Computed values

Q: What does MACE-MPA-0 (machine-learned potential) give for RhZn2Al6 in No. 189?
A: The heat of formation is -0.3 eV per atom.